Computed values

* TaAu$_2$Cu [No. 123]: DFT (PBEsol) density of states N(E) averaged over approximately E$_F$ ± 0.2 eV 0.532 states/eV per atom, mean magnitude of the group velocity on the Fermi surface 6.454 10⁵ m/s, G$_H$ 55.35 GPa, Young's modulus (Voigt–Reuss–Hill average) 151.4 GPa, elastic stiffness coefficient c$_{11}$ 242.5 GPa, elastic stiffness coefficient c$_{12}$ 151.9 GPa
* NbPdSi [No. 189], (10-10) slab, t$_{film}$ = 9.2 Å: r2SCAN meta-GGA density of states N(E) averaged over approximately E$_F$ ± 0.2 eV 0.559 states/eV per atom
* MgZrZn$_2$ [No. 225], (110) slab, t$_{film}$ = 20.7 Å: DFT (PBEsol) density of states N(E) averaged over approximately E$_F$ ± 0.2 eV 0.417 states/eV per atom
* Sc$_3$NiCu$_2$ [No. 65], (010) slab, t$_{film}$ = 13.4 Å: r2SCAN meta-GGA density of states N(E) averaged over approximately E$_F$ ± 0.2 eV 0.776 states/eV per atom
* Ta$_4$Mo, thin film exposing the (100) face, ~11 Å thick ({210} of the parent cubic lattice): DFT (PBEsol) density of states N(E) averaged over approximately E$_F$ ± 0.2 eV 1.034 states/eV per atom
* Ti$_2$Ru [No. 139], (100) slab, t$_{film}$ = 4.6 Å: HSE06 hybrid DFT density of states N(E) averaged over approximately E$_F$ ± 0.2 eV 0.876 states/eV per atom
* PtPdZn4 [C2/m], (100) surface, 8.1 Å film: HISS density of states N(E) averaged over approximately E$_F$ ± 0.2 eV 0.256 states/eV per atom
* Zr$_4$Cu$_3$ [No. 139], (100) slab, t$_{film}$ = 8.0 Å: DFT (PBEsol) density of states N(E) averaged over approximately E$_F$ ± 0.2 eV 1.037 states/eV per atom
* Sc$_2$RuIr, thin film exposing the (110) face, thickness of about 9 Å, with substitution of the outermost Ir by Ag: HSE06 hybrid DFT density of states N(E) averaged over approximately E$_F$ ± 0.2 eV 0.456 states/eV per atom
* AlB2-type MgB2 [P6/mmm], (10-11) surface, 12.7 Å film: rMS-RPBEl density of states N(E) averaged over approximately E$_F$ ± 0.2 eV 0.224 states/eV per atom
* Pd$_2$Bi [No. 36], (010) slab, t$_{film}$ = 18.2 Å: DFT (PBEsol) density of states N(E) averaged over approximately E$_F$ ± 0.2 eV 0.430 states/eV per atom
* Sc$_3$GeTe$_2$ [No. 15], (010) slab, t$_{film}$ = 12.0 Å: HSE06 hybrid DFT density of states N(E) averaged over approximately E$_F$ ± 0.2 eV 0.505 states/eV per atom
* CoPt$_3$ [No. 139], (100) slab, t$_{film}$ = 3.8 Å: WC density of states N(E) averaged over approximately E$_F$ ± 0.2 eV 1.736 states/eV per atom, spin polarization ratio near the Fermi energy -56.74 %, maximum site-projected spin moment 2.183 Bohr magnetons
* Co$_4$Pt$_3$Ni [No. 71], (010) slab, t$_{film}$ = 9.3 Å: r2SCAN meta-GGA density of states N(E) averaged over approximately E$_F$ ± 0.2 eV 0.858 states/eV per atom, spin polarization ratio near the Fermi energy -70.02 %, maximum site-projected spin moment 2.181 Bohr magnetons
* Sr$_3$Ga$_4$ [No. 71], (100) slab, t$_{film}$ = 10.7 Å: HSE06 hybrid DFT density of states N(E) averaged over approximately E$_F$ ± 0.2 eV 0.575 states/eV per atom
* PdNi$_2$P [No. 63], (001) slab, t$_{film}$ = 6.5 Å: SCAN+rVV10 density of states N(E) averaged over approximately E$_F$ ± 0.2 eV 0.512 states/eV per atom